Calculated properties

Sn3SiGe3C3 [Cm]; MACE-MPA-0 (machine-learned potential); Debye temperature (elastic): 279.4 K
ScRhNi2 [P4/mmm]; GAM; average DOS within approximately ±0.4 eV of the Fermi level: 1.089 states/eV per atom; spin polarization near the Fermi level: -45.61 %; largest single-site spin moment (m_max): 0.497 μB
VPbO2 [R-3m], uniaxial strain ε = -2% along [11-20]; BEEF-vdW; average DOS within approximately ±0.2 eV of the Fermi level: 0.825 states/eV per atom; mean magnitude of the group velocity on the Fermi surface: 2.325 10⁵ m/s; spin polarization near the Fermi level: 90.26 %; largest single-site spin moment (m_max): 1.743 μB; energy difference ΔE with respect to the unstrained lattice: -2.178 meV/atom; axial stress under uniaxial loading (tensile positive): -1.106 GPa
BaSrPb4Te6 [C2/m], uniaxial strain ε = -1.2% along [010]; HSE06; computed Eg (direct): 1.842 eV
Pb3Sn2S2Se3 [R3m]; r2SCAN+rVV10; average volume per atom: 27.0 Å³/atom
MgCdZn2S4 [I-4]; PET-OMat-S (machine-learned potential); enthalpy of formation: -0.92 eV atom⁻¹
Tl2PdCl3Br [Amm2], uniaxial strain ε = -0.8% along [001]; HSE06; computed bandgap: 1.97 eV
Cs2AsF5 [I4mm]; r2SCAN (remark: without LO-TO splitting); ω_max(Γ): 602 cm⁻¹
Na2CaHfTe4 [P2/m]; PBEsol; K0: 31 GPa
LaYRu2Ge2Si4 [Amm2]; PET-OMat-S (machine-learned potential); K0: 107 GPa
Ca2SeS2 [C2/m]; HSE06; computed bandgap: 1.80 eV
In2PbI6 [R3]; PBEsol; G_Hill: 3.79 GPa; aggregate Young's modulus Y (VRH): 10.25 GPa; elastic constant C11: 16.44 GPa; elastic constant C12: 10.71 GPa; elastic constant C13: 8.08 GPa